{"compound": "V", "space_group": "Im-3m", "method": "r2SCAN + Boltzmann transport", "remark": "the phonons aren't converged; the mean free path is too short for Boltzmann transport to be reliable", "phonon-limited electrical resistivity at 295 K [μΩ-cm]": 29.5, "phonon-limited electrical resistivity at 373 K [μΩ-cm]": 37.6, "phonon-limited electrical resistivity at 673 K [μΩ-cm]": 65.8}
{"compound": "CuAu-type LiBi", "method": "PBEsol + Boltzmann transport with electron-phonon scattering", "remark": "the same calculation in r2SCAN missed its lab check", "electrical resistivity due to phonon scattering at 295 K, current along a [μΩ-cm]": 7.50, "electrical resistivity due to phonon scattering at 295 K, current along c [μΩ-cm]": 19.3, "resistivity due to phonon scattering at T = 295 K (1/σ_avg, with σ averaged over directions) [μΩ-cm]": 9.42, "λ_mfp at 295 K, from ρλ/ρe-ph [nm]": 9.98}
{"compound": "WNi4", "space_group": "I4/m, no. 87", "method": "r2SCAN + Boltzmann transport with electron-phonon scattering", "remark": "this method missed its lab check", "electrical resistivity due to phonon scattering at 295 K, current along a [μΩ-cm]": 32.5, "electrical resistivity due to phonon scattering at 295 K, current along c [μΩ-cm]": 18.4, "resistivity due to phonon scattering at T = 295 K (1/σ_avg, with σ averaged over directions) [μΩ-cm]": 25.9, "λ_mfp at 295 K, from ρλ/ρe-ph [nm]": 4.65}
{"compound": "LiIr", "space_group": "P-6m2, no. 187", "method": "RPBE + Boltzmann transport with electron-phonon scattering", "remark": "the same calculation in r2SCAN missed its lab check; may not be converged", "electrical resistivity due to phonon scattering at 295 K, current along a [μΩ-cm]": 6.76, "electrical resistivity due to phonon scattering at 295 K, current along c [μΩ-cm]": 1680, "resistivity due to phonon scattering at T = 295 K (1/σ_avg, with σ averaged over directions) [μΩ-cm]": 10.1, "λ_mfp at 295 K, from ρλ/ρe-ph [nm]": 7.28}
{"compound": "Li2RhGa", "space_group": "F-43m, no. 216", "method": "RPBE + Boltzmann transport with electron-phonon scattering", "remark": "the same calculation in r2SCAN missed its lab check", "phonon-limited electrical resistivity at 295 K [μΩ-cm]": 8.69, "λ_mfp at 295 K, from ρλ/ρe-ph [nm]": 11.5}
{"compound": "Mg (magnesium metal)", "space_group": "I4/mmm, no. 139", "method": "r2SCAN + Boltzmann transport", "remark": "in this method it relaxed into a higher symmetry; the lattice has imaginary phonons at 295 K in one or more functionals", "electrical resistivity due to phonon scattering at 295 K, current along a [μΩ-cm]": 3.28, "electrical resistivity due to phonon scattering at 295 K, current along c [μΩ-cm]": 3.29, "direction-averaged phonon-limited resistivity at 295 K [μΩ-cm]": 3.29}
{"compound": "Li (lithium metal)", "space_group": "Fm-3m, no. 225", "method": "PBEsol + Boltzmann transport", "phonon-limited electrical resistivity at 295 K [μΩ-cm]": 9.72, "phonon-limited electrical resistivity at 373 K [μΩ-cm]": 12.5, "phonon-limited electrical resistivity at 673 K [μΩ-cm]": 22.4}
{"compound": "FeB-type hafnium monosilicide", "method": "PBEsol + Boltzmann transport", "remark": "the same calculation in r2SCAN missed its lab check", "electrical resistivity due to phonon scattering at 295 K, current along a [μΩ-cm]": 17.8, "ρph along the b axis at 295 K [μΩ-cm]": 17.2, "electrical resistivity due to phonon scattering at 295 K, current along c [μΩ-cm]": 17.2, "direction-averaged phonon-limited resistivity at 295 K [μΩ-cm]": 17.4}
{"compound": "Li2RhAl", "space_group": "F-43m, no. 216", "method": "RPBE + Boltzmann transport with electron-phonon scattering", "remark": "the same calculation in r2SCAN missed its lab check", "phonon-limited electrical resistivity at 295 K [μΩ-cm]": 7.62, "λ_mfp at 295 K, from ρλ/ρe-ph [nm]": 13.0}
{"compound": "CsCl-type IrGa", "method": "PBEsol + Boltzmann transport with electron-phonon scattering", "remark": "the same calculation in r2SCAN missed its lab check", "phonon-limited electrical resistivity at 295 K [μΩ-cm]": 9.98, "λ_mfp at 295 K, from ρλ/ρe-ph [nm]": 17.5}
{"compound": "L12 YPd3", "space_group": "Pm-3m, no. 221", "method": "RPBE + Boltzmann transport with electron-phonon scattering", "remark": "the same calculation in r2SCAN missed its lab check", "phonon-limited electrical resistivity at 295 K [μΩ-cm]": 7.97, "λ_mfp at 295 K, from ρλ/ρe-ph [nm]": 21.0}
{"compound": "titanium aluminum carbide 312 MAX phase", "method": "r2SCAN + Boltzmann transport", "remark": "this method missed its lab check", "electrical resistivity due to phonon scattering at 295 K, current along a [μΩ-cm]": 12.1, "electrical resistivity due to phonon scattering at 295 K, current along c [μΩ-cm]": 64.0, "direction-averaged phonon-limited resistivity at 295 K [μΩ-cm]": 16.6}